{"formula": "bare Rh(111)", "case": "C atom (bonded to H, 2 C and Ru, and to Rh of the surface) of intact adsorbed Ru(EtCp)2, coverage 1.01 per nm²", "xc": "RPBE ΔSCF on r2SCAN+rVV10 geometries", "remark": "its lab check passed, but had no case like this; partly dissociated, with a bond stretched by over 18%", "C 1s BE (vs. E_F, one-point calibration to experiment) [eV]": 284.44}